First-principles data

Compound; Symmetry; Case; Method; Remark; Result
AlPO4; P21; holes; r2SCAN+SOC; -; "Seebeck coefficient at 600 K (doping 1e+18 per cm³) 787 μV/K; Seebeck coefficient at 600 K (doping 1e+19 per cm³) 589 μV/K; Seebeck coefficient at 600 K (doping 1e+20 per cm³) 391 μV/K; Seebeck coefficient at 600 K (doping 1e+21 per cm³) 198 μV/K"
GaTi4N3; No. 194; -; r²SCAN; -; "vibrational free energy (50 K) 69 meV/atom; vibrational free energy (100 K) 68 meV/atom; vibrational free energy (200 K) 61 meV/atom; vibrational free energy (298 K) 46 meV/atom; vibrational free energy (600 K) -33 meV/atom; vibrational free energy (1000 K) -193 meV/atom"
Ag6SbAsS6; No. 146; conduction electrons; r2SCAN+SOC; -; "highest power factor over relaxation time (300 K) 10 ×10¹⁰ W/(m K² s); highest power factor over relaxation time (600 K) 28 ×10¹⁰ W/(m K² s); highest power factor over relaxation time (900 K) 41 ×10¹⁰ W/(m K² s)"
NiMnTi2O6; R3; at 600 K; r2SCAN+U; -; "lattice thermal conductivity within one 100 nm grain (a) 3.6 W/(m K); lattice thermal conductivity within one 100 nm grain (b) 3.6 W/(m K); lattice thermal conductivity within one 100 nm grain (c) 3.1 W/(m K)"
ordered Sc2Te2.5Se0.5; No. 12; -; r2SCAN+rVV10; -; "mean phonon frequency 135 cm-1; Debye temperature of the mean phonon frequency 258 K; widest phonon gap 0 cm-1; zero point energy 25.0 meV/atom; isochoric specific heat at 298 K 0.267 J/(g K)"
PtGeSe; No. 29; -; r²SCAN; signs depend on the cell's orientation; "second-harmonic coefficient (d33) 115 pm/V; second-harmonic coefficient (d31) -35.9 pm/V; second-harmonic coefficient (d32) 16.5 pm/V"
CdZnO2; Pna21; holes; r2SCAN+SOC; The undoped crystal's own electrons and holes change the coefficient by 10 μV/K or more up to 10¹⁹ per cm³ at 600 K and up to 10²⁰ at 900 K, and the second set's often at heavier doping and lower temperature too. Those values, of which some even have their sign reversed, hang on the gap, and on giving electrons and holes the same relaxation time. r2SCAN usually makes a gap too narrow. HSE06 gives these bands a gap of 1.59 eV; "highest power factor over relaxation time (300 K) 12 ×10¹⁰ W/(m K² s); highest power factor over relaxation time (600 K) 34 ×10¹⁰ W/(m K² s); highest power factor over relaxation time (900 K) 51 ×10¹⁰ W/(m K² s)"
Pb3SnTe4; Pmn21; -; r2SCAN+rVV10 and r2SCAN; -; "strongest infrared line 54 cm-1; strongest infrared line's intensity 529 km/mol; total infrared intensity 2138 km/mol; highest polar longitudinal frequency 144 cm-1"